NiAu [P4/nmm], (100) surface, 11.3 Å film | HSE06 hybrid DFT | theoretical energy gap 0.00 eV
HfZrSi4C6 [Cm] | HSE06 hybrid DFT | theoretical energy gap 1.21 eV
2H-SiC [P6_3mc] | HSE06 hybrid DFT | theoretical energy gap 3.18 eV; vs measured: band gap 3.2 eV (2H)
Ca3Cu4Si2 [C2/m] | HSE06 hybrid DFT | theoretical energy gap 0.00 eV
Ba4CaAg [P4/mmm], (110)-oriented surface, 8.7 Å film | HISS | theoretical energy gap 0.00 eV
fluorite-type RaF2, (110)-oriented surface, 4.5 Å film | HSEsol | theoretical energy gap 7.10 eV
Y3Cu2Zn4, (001) film, about 8 Å thick (on the ordered crystal's own axes) | HSE12s | theoretical energy gap 0.00 eV
WMn2Si [Fm-3m], (110)-oriented surface, 10.1 Å film | HSE06 hybrid DFT | theoretical energy gap 0.00 eV
Ba2Ag2Sn [C2/c], (010) surface, 9.4 Å film | HSE06 hybrid DFT | theoretical energy gap 0.00 eV
BaAu3Si [P4/nmm] | r2SCAN meta-GGA | theoretical energy gap 0.00 eV
SnAt2 [C2/m] | r2SCAN+rVV10 | theoretical energy gap 1.25 eV
MgSc2N [P6_3/mmc], (11-20)-oriented surface, 4.8 Å film | HSEsol | theoretical energy gap 0.00 eV
Mg4Pt4Zn3In [P-43m] | HISS | theoretical energy gap 0.00 eV
Ga6N2As3Sb [Pmm2] | HSE12s | theoretical energy gap 0.00 eV
CoPd3 [P4/mmm] | PBEsol+DMFT | theoretical energy gap 0.00 eV
Ag2AlGaTe4 [Pc] | HSE06 hybrid DFT (remark: doubtful) | theoretical energy gap 0.23 eV
Pb3Sn2S3Se2 [I4mm], (100)-oriented surface, 8.4 Å film | HSE06 hybrid DFT | theoretical energy gap 1.41 eV
HfRuFeGa [F-43m], (110)-oriented surface, 8.6 Å film | GGA-PBEsol | theoretical energy gap 0.00 eV
CaZnGe [P-62m], (10-10)-oriented surface, 6.0 Å film | HSE06 hybrid DFT | theoretical energy gap 0.00 eV
CrRh8, (100) film, about 8 Å thick ({110} on the underlying cubic axes), with Ir for the outermost Rh | PBEsol+DMFT | theoretical energy gap 0.00 eV
OsAl, (110) film, about 11 Å thick | WC | theoretical energy gap 0.00 eV
WMoRu5Ag [Amm2] | GGA-PBEsol | theoretical energy gap 0.00 eV
Hf2ZrC2N [P-3m1], (10-10)-oriented surface, 5.6 Å film | r2SCAN+SOC | theoretical energy gap 0.00 eV
Cr3Rh4 [I4/mmm], (100)-oriented surface, 3.9 Å film | r2SCAN+rVV10 | theoretical energy gap 0.00 eV